Simulation summary

formula & symmetry & method & remark & E$_{form}$ [eV atom⁻¹] \\
\hline
PtAl$_{4}$Ga & #123 & PET-OMat-S (machine-learned potential) & - & -0.47 \\
ordered Cd$_{0.75}$Mg$_{0.25}$S$_{0.75}$Se$_{0.25}$ & #123 & DFT-PBEsol & - & -0.72 \\
ScZr$_{2}$NbC$_{4}$ & #2 & PET-OMAD-S (machine-learned potential) & - & -0.79 \\
Co$_{4}$Ag$_{3}$ & #139 & DFT (r2SCAN) & doubtful: it includes the strain energy of another functional's geometry & 0.25 \\
Ag$_{8}$Ni & #139 & WC & doubtful: it includes the strain energy of another functional's geometry & 0.09 \\
CaFeSn & P4/nmm & DFT (LDA) & doubtful: it relaxed to a cell whose proportions differ from the given one's by over 8% & -0.25 \\
Ag$_{12}$Bi$_{3}$Sn & #123 & BLYP & doubtful: it includes the strain energy of another functional's geometry & 0.17 \\
Hg3Cd2S5 & R3m & vdW-DF-C09 & doubtful: it includes the strain energy of another functional's geometry & -0.44 \\
Hg2GaAlCl4 & Cm & DFT-PBEsol & - & -0.92 \\
ordered Al$_{0.5}$Ga$_{0.5}$N & #156 & RPA@r2SCAN & - & -0.79 \\
BaPd$_{2}$Sb$_{2}$ & #139 & MACE-MPA-0 (machine-learned potential) & - & -0.78 \\
CdTaNi2 & P4/mmm & mBEEF & - & -0.12 \\